Computed values

Crystal & Symmetry & Case & Functional & Result \\
\hline
Na$_2$MgMn$_3$O$_8$ & R$\bar{3}$m, No. 166 & - & DFT-PBE & maximum spin magnetic moment on a single atom 2.525 μB \\
PtFeRu$_2$O$_6$ & Cmmm, No. 65 & - & DFT (r2SCAN) & maximum spin magnetic moment on a single atom 3.670 μB \\
Rb2CaNiF6 & R-3m & - & DFT (r2SCAN) & maximum spin magnetic moment on a single atom 1.780 μB \\
Zr$_3$Nb$_2$Cr$_3$N$_8$ & Pm, No. 6 & - & hybrid DFT (HSE06) & maximum spin magnetic moment on a single atom 2.358 μB \\
RbKVO$_3$ & Cmcm, No. 63 & - & DFT (r2SCAN) & maximum spin magnetic moment on a single atom 1.050 μB \\
Li$_2$AgCrF$_6$ & P2$_1$/c, No. 14 & - & DFT (r2SCAN) & maximum spin magnetic moment on a single atom 2.870 μB \\
Cu$_2$FeSnS$_4$ & Fmm2, No. 42 & uniaxially strained by +0.5% along [100] & DFT-PBEsol & maximum spin magnetic moment on a single atom 2.984 μB; energy relative to the unstrained structure 0.108 meV per atom; uniaxial tensile stress (negative in compression) 0.413 GPa \\
LiFeI$_4$ & - & freestanding sheet & DFT (LDA) & maximum spin magnetic moment on a single atom 3.046 μB \\
Mn$_2$BiCl & P$\bar{6}$m2, No. 187 & - & DFT-PBE & maximum spin magnetic moment on a single atom 3.944 μB \\
CsNaVO3 & Cmcm & - & DFT (r2SCAN) & maximum spin magnetic moment on a single atom 1.050 μB \\
rhombohedral double perovskite Ba$_2$LaIrO$_6$ & - & +2.4% biaxial strain parallel to (0001), zero out-of-plane strain & hybrid DFT (HSE06) & maximum spin magnetic moment on a single atom 1.306 μB \\
LiCu$_2$CrO$_3$ & P4$_2$/mnm, No. 136 & - & DFT (r2SCAN) & maximum spin magnetic moment on a single atom 3.300 μB \\